## LaAlO3 glass, reaction Al-O + CH3OH → Al-OCH3 + H-O of one molecule with one Al-O bond, at one 1.75 Å bond picked as typical, with the attacked Al bonded to 4 O, and the leaving O to 2 Al and 2 La at angles of 85°, 121° and 126° to the bond, in the product
r2SCAN+rVV10 results
remark: a learned potential made the glass; other bonds change too; the attacked bond doesn't fully break
Al–O distance (attacked atom to leaving atom): 1.97 angstrom
Al–O_mol distance at the attacked Al: 1.92 angstrom
distance of the transferred hydrogen atom from the molecule's oxygen atom: 3.48 angstrom
O(leaving)–H(transferred) distance: 0.98 angstrom

## Al2SiO5 glass, reaction Al-O + HCl → Al-Cl + H-O of one molecule with one Al-O bond, at one 1.92 Å bond picked for a low transition state, with the attacked Al bonded to 5 O, and the leaving O to 3 Al at angles of 124° and 127° to the bond, with the molecule beside it, before it reacts
r2SCAN+rVV10 results
remark: a learned potential made the glass
Al–O distance (attacked atom to leaving atom): 1.92 angstrom
Al–Cl_mol distance at the attacked Al: 3.58 angstrom
distance of the transferred hydrogen atom from the molecule's chlorine atom: 1.33 angstrom
O(leaving)–H(transferred) distance: 3.86 angstrom